Computed values

Q: What does r2SCAN+D3(BJ) give for HfTeHBr (Cm)?
A: The density is 7.734 g/cm³, the mean distance to the nearest neighbour is 2.468 Å and the mean distance from Te to its 6 nearest neighbours is 2.874 Å.

Q: What does r2SCAN meta-GGA give for FeMgF₆ (R-3) (+0.8% biaxial strain in the (0001) plane)?
A: The density is 3.300 g/cm³, the mean distance to the nearest neighbour is 1.852 Å, the shortest distance from Mg to its first shell of neighbours is 1.984 Å and the longest distance from Mg to its first shell of neighbours is 1.984 Å.

Q: What does r2SCAN meta-GGA give for Mo₂VNb (F-43m)?
A: The density is 8.975 g/cm³, the mean distance to the nearest neighbour is 2.722 Å, the lattice constant a is 6.287 Å and the mean distance from the V site to its 8 nearest neighbours is 2.722 Å.

Task: estimate the r2SCAN meta-GGA result for In₇P₃As₃Sb (R3m).
Answer: density 5.228 g/cm³, mean distance to the nearest neighbour 2.607 Å, lattice constant a 4.302 Å, lattice constant c 73.92 Å and mean distance from the In site to its 4 nearest neighbours 2.638 Å

When SnSe2 (trigonal, P-3m1) is measured, the density is 6.01 g/cm³.
Q: What does r2SCAN+D3(BJ) give for SnSe₂ (Fd-3m)?
A: The density is 5.769 g/cm³, the mean distance to the nearest neighbour is 2.711 Å, the lattice constant a is 10.84 Å and the shortest distance from Sn to another atom is 2.711 Å.

Q: What does r2SCAN meta-GGA give for Cu4AlSn (F-43m)?
A: The density is 7.952 g/cm³, the mean distance to the nearest neighbour is 2.586 Å, the lattice constant a is 6.938 Å and the mean distance from the Al site to its 16 nearest neighbours is 2.907 Å.

Q: What does r2SCAN meta-GGA give for Sn₄ZrY (F-43m)?
A: The density is 7.023 g/cm³, the mean distance to the nearest neighbour is 3.183 Å, the lattice constant a is 8.525 Å and the mean distance from the Sn site to its 6 nearest neighbours is 3.014 Å.

Q: What does r2SCAN meta-GGA give for PbSn₂Si₅ (P-42m)?
A: The density is 4.711 g/cm³, the mean distance to the nearest neighbour is 2.487 Å, the lattice constant a is 5.917 Å, the lattice constant c is 5.891 Å and the mean distance from the Pb site to its 4 nearest neighbours is 2.641 Å.

Q: What does r2SCAN meta-GGA give for MgZrMn4 (F-43m)?
A: The density is 6.925 g/cm³, the mean distance to the nearest neighbour is 2.558 Å, the lattice constant a is 6.851 Å and the mean distance from the Mn site to its 6 nearest neighbours is 2.422 Å.

Experiment gives InZr2C (P63/mmc) a density of 7.1 g/cm³ (theoretical density from lattice parameters).
Task: estimate the r2SCAN meta-GGA result for InZr₂C (R3m).
Answer: density 6.974 g/cm³, mean distance to the nearest neighbour 2.520 Å, lattice constant a 3.353 Å, lattice constant c 22.69 Å and mean distance from the Zr site to its 3 nearest neighbours 2.300 Å

Task: estimate the r2SCAN meta-GGA result for In₃PSb₂ (I-4m2).
Answer: density 5.380 g/cm³, mean distance to the nearest neighbour 2.718 Å, lattice constant a 4.482 Å, lattice constant c 19.02 Å and mean distance from the P site to its 4 nearest neighbours 2.631 Å

Task: estimate the r2SCAN meta-GGA result for FePb₂O₂F₂ (I4/mmm).
Answer: density 8.263 g/cm³, mean distance to the nearest neighbour 2.313 Å, lattice constant a 4.024 Å, lattice constant c 13.41 Å and mean distance from the Pb site to its 8 nearest neighbours 2.621 Å

Q: What does r2SCAN meta-GGA give for Zn₂MgSSe₂ (P3m1)?
A: The density is 5.181 g/cm³, the mean distance to the nearest neighbour is 2.610 Å, the lattice constant a is 3.737 Å, the lattice constant c is 9.142 Å and the mean distance from the Zn site to its 6 nearest neighbours is 2.632 Å.

Task: estimate the r2SCAN meta-GGA result for ordered Ta₀.₅Nb₀.₅PtPd₄ (C2/m).
Answer: density 13.73 g/cm³, mean distance to the nearest neighbour 2.734 Å, lattice constant a 7.870 Å, lattice constant b 7.950 Å, lattice constant c 6.179 Å and β of the conventional cell 108.6 °

Q: What does r2SCAN meta-GGA give for HfSi₃C₄ (R3m)?
A: The density is 5.532 g/cm³, the mean distance to the nearest neighbour is 1.919 Å, the lattice constant a is 3.181 Å, the lattice constant c is 31.95 Å and the mean distance from the Hf site to its 4 nearest neighbours is 2.107 Å.

Task: estimate the r2SCAN meta-GGA result for HfTaAl4 (F-43m).
Answer: density 7.946 g/cm³, mean distance to the nearest neighbour 2.730 Å, lattice constant a 7.310 Å and mean distance from the Ta site to its 16 nearest neighbours 3.065 Å

Q: What does r2SCAN meta-GGA give for TaZrYO₆ (P4₂nm)?
A: The density is 6.463 g/cm³, the mean distance to the nearest neighbour is 2.033 Å, the lattice constant a is 4.897 Å, the lattice constant c is 9.792 Å and the mean distance from the Y site to its 6 nearest neighbours is 2.253 Å.

Task: estimate the r2SCAN meta-GGA result for Ta₂ZrNbSi₂ (I4mm).
Answer: density 9.573 g/cm³, mean distance to the nearest neighbour 2.711 Å, lattice constant a 3.799 Å, lattice constant c 14.47 Å and mean distance from the Nb site to its 5 nearest neighbours 2.751 Å

Q: What does r2SCAN meta-GGA give for ordered Hg₀.₇₅Mg₀.₂₅S₀.₅Se₀.₅ (Cmm2)?
A: The density is 6.555 g/cm³, the mean distance to the nearest neighbour is 2.536 Å, the lattice constant a is 8.457 Å, the lattice constant b is 8.485 Å, the lattice constant c is 5.989 Å and the mean distance from the Mg site to its 4 nearest neighbours is 2.520 Å.

Q: What does DFT (PBEsol) give for ordered Sc₂Al₀.₅Ga₀.₅N (P-6m2)?
A: The density is 4.051 g/cm³, the mean distance to the nearest neighbour is 2.397 Å, the lattice constant a is 3.182 Å, the lattice constant c is 14.23 Å and the mean distance from the Al site to its 12 nearest neighbours is 3.102 Å.

Task: estimate the r2SCAN meta-GGA result for SnSr₂Ba₃S₆ (C2).
Answer: density 4.123 g/cm³, mean distance to the nearest neighbour 2.981 Å, lattice constant a 7.641 Å, lattice constant b 13.23 Å, lattice constant c 7.578 Å and β of the conventional cell 109.1 °

Task: estimate the r2SCAN meta-GGA result for TlAu₂Y (Fm-3m).
Answer: density 13.07 g/cm³, mean distance to the nearest neighbour 3.049 Å, lattice constant a 7.041 Å and mean distance from the Tl site to its 8 nearest neighbours 3.049 Å

Task: estimate the r2SCAN meta-GGA result for PdZrGe (P-6m2).
Answer: density 8.708 g/cm³, mean distance to the nearest neighbour 2.669 Å, lattice constant a 4.365 Å, lattice constant c 3.123 Å and mean distance from the Zr site to its 14 nearest neighbours 2.987 Å

Task: estimate the r2SCAN meta-GGA result for NiLaBaO₄ (I4mm).
Answer: density 6.902 g/cm³, mean distance to the nearest neighbour 2.124 Å, lattice constant a 3.917 Å, lattice constant c 12.51 Å and mean distance from the Ni site to its 5 nearest neighbours 1.954 Å